Calculated properties

r²SCAN+rVV10 run on Ni3Bi2S2 (space group I2_13), (110) surface, no spin finished: γ_surf = 0.8 J m-2